First-principles data

| Crystal | System | Method | Remark | Result |
|---|---|---|---|---|
| dissociation step *Al(CH3)Cl → *AlCl + *CH3 on the (100) facet of Rh | - | RPBE//rev-vdW-DF2 | the saddle is mainly another motion than the bond's breaking | energy barrier for the surface reaction from the adsorbed initial state 0.34 eV |
| Hf(HCl)(NH2)Cl2(a) → Hf(NH2)Cl2(a) + HCl(a), HfN(100), Hf/N termination | - | rev-vdW-DF2 | this method missed its lab check; freeing the products takes more than this barrier; a reactant or product has no intact minimum; further bonds break past the saddle | energy barrier for the surface reaction from the adsorbed initial state 0.24 eV |
| the reaction Si2Cl6* → SiCl2SiCl3* + Cl* on Si-terminated tetragonal MoSi2(112) precovered with 6.5 Cl per nm² | 1.24 nm² cell | r²SCAN+rVV10//rev-vdW-DF2 | the same calculation in rev-vdW-DF2 missed its lab check on clean surfaces' barriers; the surface itself rearranges; the saddle has no imaginary mode on a rigid slab; the layer rearranges into a higher form than its reference, and a lower one may exist; may include a further rebuilding of the surface; the barrier may be too low, as DFT didn't follow the whole path | energy barrier for the surface reaction from the adsorbed initial state 1.74 eV |
| reaction Ru(hfac)2(CO)2* → Ru(CF3C(O)CC(CF3)O)(hfac)(CO)2* + H* on Ru(0001) precovered with 23.9 B per nm² | 1.59 nm² cell, hfac: hexafluoroacetylacetonate | optB88-vdW//rev-vdW-DF2 | the same calculation in rev-vdW-DF2 missed its lab check on clean surfaces' barriers; the barrier may be too high, as the path starts above the reactants' lowest state; the search may have missed a lower arrangement of the layer | energy barrier for the surface reaction from the adsorbed initial state 1.39 eV; apparent activation barrier, referenced to the gas-phase reactant 0.01 eV |
| reaction AlH2(acac)* → AlH(acac)* + H* on Al/Cu-terminated θ-CuAl2(101) | acac: acetylacetonate | RPBE//rev-vdW-DF2 | the surface itself rearranges | energy barrier for the surface reaction from the adsorbed initial state 0.09 eV; apparent activation barrier, referenced to the gas-phase reactant 0.18 eV |
| *BH3 → *BH2 + *H on Mo(321) predosed with bromine to 7.2 atoms nm⁻² | in-plane cell area 1.11 nm² | RPBE//rev-vdW-DF2 | - | energy barrier for the surface reaction from the adsorbed initial state 0.05 eV; reverse barrier referenced to the products adsorbed separately 0.56 eV; difference in gas-referenced transition-state energy between the covered and clean surfaces (covered − clean) 0.62 eV |
| ligand stripping of Al(CH3CH(CH2)CH3)2* to the mono-ligated Al(CH3CH(CH2)CH3)* with CH3CH(CH2)CH3* left adsorbed on Al-terminated NiAl(100) | - | RPBE//rev-vdW-DF2 | the saddle has no imaginary mode on a rigid slab; the barrier may be too low, as DFT didn't follow the whole path | energy barrier for the surface reaction from the adsorbed initial state 0.10 eV |
| bond-breaking step that turns adsorbed CH2C(CH)NCCHN into adsorbed CH2C(C)NCCHN plus hydrogen adatom on Co/Si-terminated CoSi2(110) | - | optB88-vdW//rev-vdW-DF2 | the same calculation in rev-vdW-DF2 missed its lab check | energy barrier for the surface reaction from the adsorbed initial state 1.55 eV |
| dissociation of adsorbed SiH2Cl2 into SiHCl2* and H* on Si-terminated Mo3Si(110) bearing 3.7 N(CH3)2 per nm² | in-plane cell area 1.35 nm² | optB88-vdW//rev-vdW-DF2 | the same calculation in rev-vdW-DF2 missed its lab check on clean surfaces' barriers; the layer rearranges into a higher form than its reference, and a lower one may exist; the search may have missed a lower arrangement of the layer | energy barrier for the surface reaction from the adsorbed initial state 0.31 eV; reverse barrier referenced to the products adsorbed separately 0.07 eV; apparent activation barrier, referenced to the gas-phase reactant -0.95 eV; difference in gas-referenced transition-state energy between the covered and clean surfaces (covered − clean) 0.34 eV |
| cleavage of AlF2I* into AlF2* + I* on a D0₂₃ ZrAl3(110) slab terminated by Al | - | optB88-vdW//rev-vdW-DF2 | the same calculation in rev-vdW-DF2 missed its lab check | energy barrier for the surface reaction from the adsorbed initial state 0.10 eV; apparent activation barrier, referenced to the gas-phase reactant -2.34 eV |
| splitting of surface-bound TaI2 into adsorbed TaI and one iodine adatom on the aluminum-terminated (110) face of Al3Ta precovered with 9.3 carbon atoms per square nanometer | in-plane cell area 1.4 nm² | optB88-vdW//rev-vdW-DF2 | the same calculation in rev-vdW-DF2 missed its lab check on clean surfaces' barriers; the surface itself rearranges; the layer rearranges into a lower form than its reference; a pose with a barely broken bond is lower; an adsorbed state may be short-lived; the layer has a lower arrangement that the search missed; counts from the reactant's rearranged layer; the top may be too high, as its layer is in a higher form than the reactant's; the search may have missed a lower arrangement of the layer; may include a further rebuilding of the surface | energy barrier for the surface reaction from the adsorbed initial state 0.50 eV |
| the reaction CH3C(CH2)NCH* → CH2C(CH2)NCH* + H* on Ni/Si-terminated NiSi(010) (axes b < a < c) | - | r²SCAN+rVV10//rev-vdW-DF2 | the same calculation in rev-vdW-DF2 missed its lab check | energy barrier for the surface reaction from the adsorbed initial state 1.04 eV |
| reaction RuCp2* → Ru(Cp)* + (Cp)* on Al-terminated RuAl(100) precovered with 3.1 CH3CH(CH2)CH3 per nm² | in-plane cell area 1.61 nm² | RPBE//rev-vdW-DF2 | DFT didn't follow the whole path; the reactant is unbound in this method, so this means little | energy barrier for the surface reaction from the adsorbed initial state 3.34 eV |
| splitting of surface-bound AlH(CH3)2 into adsorbed Al(CH3)2 and one hydrogen adatom on the aluminum-terminated (110) face of Al3Ti precovered with 15.0 fluorine atoms per square nanometer | in-plane cell area 1.4 nm² | RPBE//rev-vdW-DF2 | the surface itself rearranges; an adsorbed state may be short-lived; the layer has a lower arrangement that the search missed; the saddle has no imaginary mode on a rigid slab; may include a further rebuilding of the surface | energy barrier for the surface reaction from the adsorbed initial state 0.18 eV |
| hfac (hexafluoroacetylacetonate) H-loss step Ir(hfac)(CO)2* → Ir(CF3C(O)CC(CF3)O)(CO)2* + H* on Ir(111) precovered with 15.5 Zn per nm² | 1.61 nm² cell, hfac: hexafluoroacetylacetonate | r²SCAN+rVV10//rev-vdW-DF2 | the same calculation in rev-vdW-DF2 missed its lab check on clean surfaces' barriers | energy barrier for the surface reaction from the adsorbed initial state 2.28 eV; apparent activation barrier, referenced to the gas-phase reactant 0.58 eV |
| surface step SiH3N(CH3)2* → N(CH3)2* + SiH3* on Si-terminated C54-TiSi2(111) with a preadsorbed CH3CH(CH3)O coverage of 4.4 nm⁻² | in-plane cell area 1.36 nm² | RPBE//rev-vdW-DF2 | the surface itself rearranges; the layer rearranges into a lower form than its reference; an adsorbed state may be short-lived; it may split as it lands; the layer has a lower arrangement that the search missed; counts from the reactant's rearranged layer; the top may be too high, as its layer is in a higher form than the reactant's; the search may have missed a lower arrangement of the layer; the reactant is unbound in this method, so this means little | energy barrier for the surface reaction from the adsorbed initial state 4.14 eV |
| surface reaction SiHCl3* → SiCl3* + H* over PtSi(011), Si-terminated, axes b < a < c, with a preadsorbed F density of 5.1 per nm² | in-plane cell area 1.58 nm² | optB88-vdW//rev-vdW-DF2 | the same calculation in rev-vdW-DF2 missed its lab check on clean surfaces' barriers | energy barrier for the surface reaction from the adsorbed initial state 0.88 eV; apparent activation barrier, referenced to the gas-phase reactant 0.40 eV |
| dissociation step *CH3N(CH)NH2 → *CH3NCH + *NH2 on the (110) facet of W | - | rev-vdW-DF2 | this method missed its lab check | energy barrier for the surface reaction from the adsorbed initial state 0.28 eV |
| the reaction Si3H8* → SiH3SiH2SiH2* + H* on Co/Si-terminated CoSi(100) precovered with 8.5 Cl per nm² | 1.17 nm² cell | r²SCAN+rVV10//rev-vdW-DF2 | the same calculation in rev-vdW-DF2 missed its lab check on clean surfaces' barriers; the surface itself rearranges; it may split as it lands; the layer rearranges into a higher form than its reference, and a lower one may exist; the slab's lower magnetic state isn't used | energy barrier for the surface reaction from the adsorbed initial state 0.88 eV |
| AlH(CH3)2Cl* → AlH(CH3)Cl* + CH3* on Al-terminated Ni2Al3(10-11) | - | rev-vdW-DF2 | this method missed its lab check | energy barrier for the surface reaction from the adsorbed initial state 0.29 eV |